DFT results

We ran hybrid DFT (HSE06) on the (100) face of Ti2NbGe2 (No. 127) (10.2 Å slab) and found that its DOS near E_F (about ±0.2 eV) is 0.559 states/eV per atom.

When the (110) face of AuInSn (No. 216) (11.7 Å slab) is calculated with hybrid DFT (HSE06), the DOS near E_F (about ±0.2 eV) is 0.389 states/eV per atom.

We ran HSEsol on Ta2Au (Fmmm) and found that its DOS near E_F (about ±0.2 eV) is 0.501 states/eV per atom and its average Fermi velocity is 6.129 10⁵ m/s.

We ran r²SCAN+D3(BJ)+SOC on the (11-20) face of SnGe3C2 (No. 156) (7.2 Å slab) and found that its DOS near E_F (about ±0.2 eV) is 0.280 states/eV per atom.

When the (001) surface of Mg4CuGa (C2/c) (4.8 Å film) is calculated with SG4, the DOS near E_F (about ±0.2 eV) is 0.410 states/eV per atom.

We ran DFT (r2SCAN) on the (100) face of ScAu3 (No. 59) (7.2 Å slab) and found that its DOS near E_F (about ±0.2 eV) is 0.355 states/eV per atom.

We ran DFT (PBEsol) on the (101) face of CuAl5 (No. 123) (13.6 Å slab) (remark: doubtful) and found that its DOS near E_F (about ±0.2 eV) is 0.340 states/eV per atom.

We ran HISS on the (110) face of Ag3CuAl3 (No. 107) (4.2 Å slab) (remark: doubtful) and found that its DOS near E_F (about ±0.2 eV) is 0.234 states/eV per atom.